Au substituting for Si in Pt3Si in C2/m (1 in 8) was studied in DFT-PBEsol, where its substitution energy E_sub equals 3.13 eV.
Pt4ZnAu3 in Fmm2 was studied in DFT-PBEsol, where its atomic volume equals 15.6 Å^3/atom.
A neutral In vacancy (4-fold site) in CuBiIn4Se8 in R3m (28-atom cell) was studied in DFT-PBEsol (remark: doubtful: the moment doesn't fit the electron count, so bands are partly filled on this k-mesh), where its total spin moment per cell equals 0.698 μB and its maximum site-projected spin moment equals 0.086 μB.
The point defect Ge_C (next to 6 Cr) in TaCrGaC in P-3m1 (1 in 8) was studied in PBEsol+DMFT (remark: doubtful: the result may owe much to the strain of another method's geometry), where its maximum long-time d-shell magnetic moment in the paramagnetic phase equals 0.939 μB and its largest instantaneous d-electron local moment equals 2.226 μB.
The (010) surface of B4P2AsSb in Cm (8.4 Å film) was studied in DFT (r2SCAN), where its electron affinity equals 4.82 eV.
V substituting for Nb (site 2 of 2) in Ta2Nb2TiC5 in R3m (1 in 8) was studied in hybrid DFT (HSE06), where its substitution energy E_sub equals 0.71 eV.
The point defect La_Nb (12-fold site) in Nb5Te4 in I4/m (1 in 15) was studied in r2SCAN+SOC (remark: doubtful: it includes the strain energy of another functional's geometry), where its substitution energy E_sub equals 1.54 eV.
Within PET-OMAD-S (machine-learned potential), the point defect Ge_Nb in WC-type NbN in P-6m2 (1 in 18) is found to have a substitution energy E_sub of 4.01 eV.
ordered Sn0.5Si0.25Ge0.25 in P63mc was studied in OFR2 (remark: doubtful: it includes the strain energy of another functional's geometry), where its ΔH_mix relative to SnGe (P63/mmc) and SnSi (P63/mmc) equals 3.906 meV/atom.
Within vdW-DF3-opt1, Sc8Si4TeSe3 in R-3m (remark: doubtful: it includes the strain energy of another functional's geometry) is found to have a formation enthalpy of -1.16 eV/atom.
the (100) LaAu3Al3 surface in Pmmn (8.8 Å film) was studied in PET-OMat-S (machine-learned potential), where its surface energy equals 1.00 J m⁻².
TaVMn2Ir2Al2 in P-4m2 was studied in hybrid DFT (HSE06), where its DOS near EF (about ±0.4 eV) equals 0.010 states/eV per atom.
A film, in (010) orientation, of Pt5Ni (about 12 Å thick, with Pd for the outermost Pt) was studied in vdW-DF2 (remark: doubtful), where its total magnetic moment per atom equals 0.23 Bohr magnetons per atom.
Within hybrid DFT (HSE06), BaPb5HfO8 in Immm is found to have an atomic volume of 18.4 Å^3/atom.
Within MACE-MPA-0 (machine-learned potential), SrRu2O6 in P63/mcm is found to have a C44 of 19.44 GPa, a Poisson's ratio (Hill) of 0.346, an aggregate compressional wave velocity VP of 4.877 km s⁻¹, an aggregate shear-wave velocity VS of 2.365 km s⁻¹ and a Debye temperature from elastic constants of 322.9 K.
TaIrZn2 in F-43m was studied in DFT-PBEsol (remark: doubtful: the cell is unstable against strain in DFT), where its C11 equals 203.1 GPa, its C12 equals 211.3 GPa and its C44 equals 101.4 GPa.